Computed values

1. monoclinic (P21/c) Hf0.5Zr0.5O2 with Gd on 12.5% of the cation sites, Ge on 6.25% of the cation sites and compensating vacancies on 3.12% of the O sites, stress-free, one quasi-random Hf13Zr13Gd4Ge2O62 cell: DFT-LDA (remark: not checked against measurements) pseudocubic lattice parameter, shortest axis 5.122 Å, intermediate pseudocubic lattice parameter 5.168 Å, long-axis lattice parameter of the pseudocubic cell 5.225 Å
2. (La, W) co-doped monoclinic ZrO2 (P21/c) with 6.25% La and 3.12% W on the cation sites, fully relaxed Zr29La2WO64 supercell, one special quasi-random structure: GGA-PBEsol (remark: not checked against measurements) pseudocubic lattice parameter, shortest axis 5.163 Å, intermediate pseudocubic lattice parameter 5.240 Å, long-axis lattice parameter of the pseudocubic cell 5.322 Å
3. Pbca Hf0.5Zr0.5O2 doped with V on 12.5% of cation sites, charge-compensated by vacancies on 3.12% of cation sites, fully relaxed Zr14Hf13V4O64 supercell, one special quasi-random structure: r²SCAN (remark: not checked against measurements) pseudocubic lattice parameter, shortest axis 4.977 Å, intermediate pseudocubic lattice parameter 5.075 Å, long-axis lattice parameter of the pseudocubic cell 5.229 Å
4. P21/c phase of HfO2, in-plane cell vectors of the polar phase's (011) plane scaled by 0% biaxial strain, own orientation of lowest energy: DFT-LDA (remark: not checked against measurements) pseudocubic lattice parameter, shortest axis 5.040 Å, intermediate pseudocubic lattice parameter 5.182 Å, long-axis lattice parameter of the pseudocubic cell 5.330 Å
5. tetragonal (P42/nmc) ZrO2 with Sc on 6.25% of the cation sites and compensating vacancies on 1.56% of the O sites, clamped to the polar phase's (001) plane at -1% biaxial strain, in its own lowest orientation, one quasi-random Zr30Sc2O63 cell: r²SCAN (remark: not checked against measurements) pseudocubic lattice parameter, shortest axis 5.020 Å, intermediate pseudocubic lattice parameter 5.107 Å, long-axis lattice parameter of the pseudocubic cell 5.223 Å
6. tetragonal (P42/nmc) Hf0.5Zr0.5O2 with Ge on 6.25% of the cation sites, clamped to the polar phase's (001) plane at -1% biaxial strain, in its own lowest orientation, one quasi-random Hf15Zr15Ge2O64 cell: r²SCAN+rVV10 (remark: not checked against measurements) pseudocubic lattice parameter, shortest axis 4.968 Å, intermediate pseudocubic lattice parameter 5.082 Å, long-axis lattice parameter of the pseudocubic cell 5.225 Å
7. antipolar orthorhombic (Pbca) ZrO2 with La on 3.12% of the cation sites and Nb on 3.12% of the cation sites, stress-free, one quasi-random Zr30LaNbO64 cell: GGA-PBEsol (remark: not checked against measurements) pseudocubic lattice parameter, shortest axis 5.038 Å, intermediate pseudocubic lattice parameter 5.086 Å, long-axis lattice parameter of the pseudocubic cell 5.257 Å
8. Pca2₁ ZrO2 with 6.25% Gd on cation sites, compensated by vacancies on 1.56% of O sites, film constrained in plane to the (111) net of the polar phase, biaxially strained by 0%, own lowest-energy orientation, alloy modeled by one Zr30Gd2O63 SQS: GGA-PBEsol (remark: not checked against measurements) pseudocubic lattice parameter, shortest axis 5.084 Å, intermediate pseudocubic lattice parameter 5.116 Å, long-axis lattice parameter of the pseudocubic cell 5.260 Å
9. tetragonal (P42/nmc) HfO2 co-doped with 6.25 at.% Y and 6.25 at.% Ta (cation basis), fully relaxed Hf28Y2Ta2O64 supercell, one special quasi-random structure: DFT-LDA (remark: not checked against measurements; the atoms moved further after the cell was relaxed, which leaves some stress) pseudocubic lattice parameter, shortest axis 5.017 Å, intermediate pseudocubic lattice parameter 5.036 Å, long-axis lattice parameter of the pseudocubic cell 5.100 Å
10. Sr-doped, O-deficient tetragonal HfO2 (P42/nmc) with Sr on 9.38% of cation sites and compensating vacancies on 4.69% of O sites, fully relaxed Hf29Sr3O61 supercell, one special quasi-random structure: DFT-LDA (remark: not checked against measurements; the tetragonal cell is distorted, and is tetragonal only on average) pseudocubic lattice parameter, shortest axis 5.053 Å, intermediate pseudocubic lattice parameter 5.078 Å, long-axis lattice parameter of the pseudocubic cell 5.101 Å
11. (Ba, Mo) co-doped monoclinic HfO2 (P21/c) with 6.25% Ba and 6.25% Mo on the cation sites, fully relaxed Hf28Ba2Mo2O64 supercell, one special quasi-random structure: r²SCAN+rVV10 (remark: not checked against measurements) pseudocubic lattice parameter, shortest axis 5.157 Å, intermediate pseudocubic lattice parameter 5.171 Å, long-axis lattice parameter of the pseudocubic cell 5.402 Å
12. orthorhombic antipolar ZrO2 (space group No. 61, Pbca) containing tin on 6.25% of its cation sites, fully relaxed Zr30Sn2O64 supercell, one special quasi-random structure: r²SCAN+rVV10 (remark: not checked against measurements) pseudocubic lattice parameter, shortest axis 5.030 Å, intermediate pseudocubic lattice parameter 5.081 Å, long-axis lattice parameter of the pseudocubic cell 5.255 Å
13. antipolar Pbca-HfO2 with 6.25% of the host cations replaced by aluminum and 1.56% of the oxygen sites left vacant to compensate, film constrained in plane to the (111) net of the polar phase, biaxially strained by -2%, own lowest-energy orientation, alloy modeled by one Hf30Al2O63 SQS: r²SCAN (remark: not checked against measurements) pseudocubic lattice parameter, shortest axis 4.964 Å, intermediate pseudocubic lattice parameter 4.995 Å, long-axis lattice parameter of the pseudocubic cell 5.171 Å
14. P21/c-phase HfO2 with an uncompensated oxygen-vacancy concentration of 1.56% of oxygen sites, variable-cell relaxation to zero stress, Hf32O63 supercell: r²SCAN (remark: not checked against measurements) pseudocubic lattice parameter, shortest axis 5.112 Å, intermediate pseudocubic lattice parameter 5.182 Å, long-axis lattice parameter of the pseudocubic cell 5.288 Å
15. Y/Nb-codoped ZrO2 in the antipolar Pbca phase, 6.25 cation% Y and 6.25 cation% Nb, fully relaxed Zr28Y2Nb2O64 supercell, one special quasi-random structure: GGA-PBEsol (remark: not checked against measurements) pseudocubic lattice parameter, shortest axis 5.029 Å, intermediate pseudocubic lattice parameter 5.079 Å, long-axis lattice parameter of the pseudocubic cell 5.250 Å
16. antipolar Pbca-HfO2 with 9.38% of the host cations replaced by magnesium and 4.69% of the oxygen sites left vacant to compensate, fully relaxed Hf29Mg3O61 supercell, one special quasi-random structure: GGA-PBEsol (remark: not checked against measurements) pseudocubic lattice parameter, shortest axis 5.006 Å, intermediate pseudocubic lattice parameter 5.082 Å, long-axis lattice parameter of the pseudocubic cell 5.170 Å
17. Ga-doped monoclinic ZrO2 (P21/c) with Ga on 6.25% of cation sites and charge-compensating vacancies on 1.56% of O sites, film constrained in plane to the (001) net of the polar phase, biaxially strained by -2%, own lowest-energy orientation, alloy modeled by one Zr30Ga2O63 SQS: r²SCAN (remark: not checked against measurements) pseudocubic lattice parameter, shortest axis 4.960 Å, intermediate pseudocubic lattice parameter 5.175 Å, long-axis lattice parameter of the pseudocubic cell 5.396 Å
18. Ca-doped, O-deficient tetragonal ZrO2 (P42/nmc) with Ca on 3.12% of cation sites and compensating vacancies on 1.56% of O sites, film constrained in plane to the (001) net of the polar phase, biaxially strained by 0%, own lowest-energy orientation, alloy modeled by one Zr31CaO63 SQS: r²SCAN (remark: not checked against measurements) pseudocubic lattice parameter, shortest axis 5.076 Å, intermediate pseudocubic lattice parameter 5.098 Å, long-axis lattice parameter of the pseudocubic cell 5.288 Å
19. ZrO2 in the antipolar Pbca phase with Sc substituting on 6.25% of cation sites and O-site vacancies on 1.56% (compensating) plus 1.56% (uncompensated) of O sites, fully relaxed Zr30Sc2O62 supercell, one special quasi-random structure: r²SCAN (remark: not checked against measurements) pseudocubic lattice parameter, shortest axis 5.045 Å, intermediate pseudocubic lattice parameter 5.101 Å, long-axis lattice parameter of the pseudocubic cell 5.256 Å
20. monoclinic (P21/c) ZrO2 with Be on 3.12% of the cation sites and compensating vacancies on 1.56% of the O sites, clamped to the polar phase's (111) plane at +2% biaxial strain, in its own lowest orientation, one quasi-random Zr31BeO63 cell: GGA-PBEsol (remark: not checked against measurements) pseudocubic lattice parameter, shortest axis 4.951 Å, intermediate pseudocubic lattice parameter 5.125 Å, long-axis lattice parameter of the pseudocubic cell 5.334 Å
21. tetragonal (P42/nmc) Hf0.5Zr0.5O2 with Gd on 3.12% of the cation sites, Sc on 3.12% of the cation sites and compensating vacancies on 1.56% of the O sites, stress-free, one quasi-random Hf15Zr15GdScO63 cell: r²SCAN (remark: not checked against measurements; the tetragonal cell has distorted in this method) pseudocubic lattice parameter, shortest axis 5.094 Å, intermediate pseudocubic lattice parameter 5.117 Å, long-axis lattice parameter of the pseudocubic cell 5.225 Å
22. monoclinic HfO2 (P21/c) alloyed with Ce at 9.38% of the metal sites, fully relaxed Hf29Ce3O64 supercell, one special quasi-random structure: r²SCAN pseudocubic lattice parameter, shortest axis 5.165 Å, intermediate pseudocubic lattice parameter 5.206 Å, long-axis lattice parameter of the pseudocubic cell 5.346 Å
23. non-polar orthorhombic (Pbcn) HfO2 with Zr on 75% of the cation sites, with the dopants filling adjacent cation planes in turn, normal to the polar phase's a axis, stress-free, Zr24Hf8O64 cell: r²SCAN pseudocubic lattice parameter, shortest axis 4.968 Å, intermediate pseudocubic lattice parameter 5.230 Å, long-axis lattice parameter of the pseudocubic cell 5.729 Å
24. Pca2₁ HfO2 with 3.12% Ba on cation sites, compensated by vacancies on 1.56% of O sites, film constrained in plane to the (001) net of the polar phase, biaxially strained by -3%, own lowest-energy orientation, alloy modeled by one Hf31BaO63 SQS: GGA-PBEsol (remark: not checked against measurements) pseudocubic lattice parameter, shortest axis 4.870 Å, intermediate pseudocubic lattice parameter 5.091 Å, long-axis lattice parameter of the pseudocubic cell 5.304 Å
25. tetragonal (P42/nmc) ZrO2 with Ge on 6.25% of the cation sites, clamped to the polar phase's (111) plane at -1% biaxial strain, in its own lowest orientation, one quasi-random Zr30Ge2O64 cell: GGA-PBEsol (remark: not checked against measurements) pseudocubic lattice parameter, shortest axis 5.049 Å, intermediate pseudocubic lattice parameter 5.053 Å, long-axis lattice parameter of the pseudocubic cell 5.214 Å
26. antipolar Pbca polymorph of Hf0.5Zr0.5O2 containing 6.25% yttrium in its cation sublattice and 3.12% fluorine in its anion sublattice, fully relaxed Hf15Zr15Y2O62F2 supercell, one special quasi-random structure: GGA-PBEsol (remark: not checked against measurements) pseudocubic lattice parameter, shortest axis 5.025 Å, intermediate pseudocubic lattice parameter 5.084 Å, long-axis lattice parameter of the pseudocubic cell 5.249 Å
27. monoclinic (P21/c) ZrO2 with Al on 6.25% of the cation sites and compensating vacancies on 1.56% of the O sites, clamped to the polar phase's (111) plane at +2% biaxial strain, in its own lowest orientation, one quasi-random Zr30Al2O63 cell: r²SCAN (remark: not checked against measurements) pseudocubic lattice parameter, shortest axis 4.987 Å, intermediate pseudocubic lattice parameter 5.148 Å, long-axis lattice parameter of the pseudocubic cell 5.305 Å
28. monoclinic HfO2 (P21/c) alloyed with Si at 6.25% of the metal sites, film constrained in plane to the (001) net of the polar phase, biaxially strained by 0%, own lowest-energy orientation, alloy modeled by one Hf30Si2O64 SQS: r²SCAN+rVV10 (remark: not checked against measurements) pseudocubic lattice parameter, shortest axis 4.988 Å, intermediate pseudocubic lattice parameter 5.160 Å, long-axis lattice parameter of the pseudocubic cell 5.270 Å
29. Sr-doped, O-deficient tetragonal ZrO2 (P42/nmc) with Sr on 6.25% of cation sites and compensating vacancies on 3.12% of O sites, film constrained in plane to the (111) net of the polar phase, biaxially strained by +2%, own lowest-energy orientation, alloy modeled by one Zr30Sr2O62 SQS: r²SCAN (remark: not checked against measurements; the tetragonal cell is distorted, and is tetragonal only on average) pseudocubic lattice parameter, shortest axis 5.155 Å, intermediate pseudocubic lattice parameter 5.176 Å, long-axis lattice parameter of the pseudocubic cell 5.277 Å
30. monoclinic HfO2 (P21/c) alloyed with Ce at 6.25% of the metal sites, film constrained in plane to the (111) net of the polar phase, biaxially strained by +2%, own lowest-energy orientation, alloy modeled by one Hf30Ce2O64 SQS: DFT-LDA (remark: not checked against measurements) pseudocubic lattice parameter, shortest axis 4.918 Å, intermediate pseudocubic lattice parameter 5.064 Å, long-axis lattice parameter of the pseudocubic cell 5.286 Å
31. tetragonal (P42/nmc) Hf0.5Zr0.5O2 with Sn on 6.25% of the cation sites and uncompensated vacancies on 1.56% of the O sites, stress-free, one quasi-random Hf15Zr15Sn2O63 cell: r²SCAN (remark: not checked against measurements) pseudocubic lattice parameter, shortest axis 5.082 Å, intermediate pseudocubic lattice parameter 5.083 Å, long-axis lattice parameter of the pseudocubic cell 5.237 Å
32. Y-doped, O-deficient tetragonal ZrO2 (P42/nmc) with Y on 12.5% of cation sites and compensating vacancies on 3.12% of O sites, fully relaxed Zr28Y4O62 supercell, one special quasi-random structure: HSE (remark: not checked against measurements) pseudocubic lattice parameter, shortest axis 5.122 Å, intermediate pseudocubic lattice parameter 5.123 Å, long-axis lattice parameter of the pseudocubic cell 5.152 Å